DFT results

formula, case, theory, remark, XPS chemical shift of Xe 3d5/2 vs. Xe bonded to 2 F in XeF2(g) [eV]
"bare Si(100), with buckled dimers (p(2×2))", "Xe atom (no bond to the surface) of reacted XeF2 (split into Xe (with no bond to the surface) and 2 × F (on Si)), coverage 0.85 per nm²", HSE06 ΔSCF on r2SCAN+rVV10 geometries, not checked against measurements; other products may be lower, -4.48